Simulation summary

| compound | theory | remark | E(step foot) − E(terrace) [eV] |
|---|---|---|---|
| a single Ir adatom at an A step (with a square microfacet), with Ni in every second site of its edge, of Ir(111) | RPBE | the adatom is metastable, as it's lower once it enters or rearranges the surface; the added element's arrangement is assumed | -1.062 |
| Al adatom at a close-packed Cu(100) step | RPBE | - | -0.413 |
| single Ru adatom at an A step (with a square microfacet), with Ti in every third site of its edge, of Ru(0001) | RPBE | the adatom is metastable, as it's lower once it enters or rearranges the surface; the added element's arrangement is assumed | -1.012 |
| single Rh adatom at a B-type step on Rh(111) with Mg in every other edge site | RPBE | the adatom is metastable, as it's lower once it enters or rearranges the surface; the added element's arrangement is assumed | -0.702 |
| stepped Mo(110) with a single Mo adatom and a close-packed step having W at every second edge position | RPBE | the added element's arrangement is assumed | -0.568 |